Calculated properties

When GaAl2PAs2 (I-4m2) (+2% uniaxial strain along [001]) is calculated with r²SCAN, the unit-cell edge length a is 3.943 Å, the lattice constant c is 17.11 Å, the D_calc is 3.802 g/cm^3, the ⟨d_NN⟩ is 2.424 Å, the smallest first-neighbour distance of phosphorus is 2.398 Å and the longest P–neighbour distance in the first coordination sphere is 2.398 Å.
When Rb2NaInI4 (P2/m) (+1.5% biaxial strain in the (100) plane) is calculated with r²SCAN, the unit-cell edge length a is 8.538 Å, the unit cell dimension b is 5.060 Å, the lattice constant c is 8.843 Å, the D_calc is 3.770 g/cm^3, the ⟨d_NN⟩ is 3.464 Å and the smallest first-neighbour distance of rubidium is 3.613 Å.
When the Nb-Ru compound Nb3Ru (Fm-3m) (at 10 GPa) is calculated with r²SCAN, the unit-cell edge length a is 6.341 Å, the D_calc is 9.893 g/cm^3, the ⟨d_NN⟩ is 2.746 Å, the smallest first-neighbour distance of niobium is 2.746 Å, the longest Nb–neighbour distance in the first coordination sphere is 2.746 Å and the (V − V_0)/V_0 is -4.154 %.
We ran r²SCAN on the copper silicide Cu4Si (I4/m) (+2.25% uniaxial strain along [001]) and found that its unit-cell edge length a is 5.574 Å, its lattice constant c is 3.750 Å, its D_calc is 8.047 g/cm^3, its ⟨d_NN⟩ is 2.443 Å, its smallest first-neighbour distance of copper is 2.443 Å and its longest Cu–neighbour distance in the first coordination sphere is 2.591 Å. Experiment gives unstrained Cu4Si (phase not stated) a density of 7.53 g/cm³.